Calculated properties

Q: What does SevenNet-0 (machine-learned potential) give for RuW2N3 [Cm, No. 8]?
A: The lowest optical-branch frequency at the BZ center (negative for an imaginary mode) is 68.28 cm^-1.